ωB97X-D3(BJ) run on gas-phase silylation Ru(acac)2(CO)2 + SiH2Cl2 → Ru(SiHCl2)(acac)(CO)2 + Hacac, Hacac: acetylacetone (enol), acac: acetylacetonate finished: d(Ru–Si) of the new bond in the first product = 2.26 Å, Mayer's bond order for the new ruthenium-silicon bond in the first-listed product = 1.11, Hirshfeld charge of Ru in the first product = 0.32 e, length of the new hydrogen–oxygen bond in the second reaction product = 1.01 Å, MBO(H–O) for the new bond in the second product = 0.86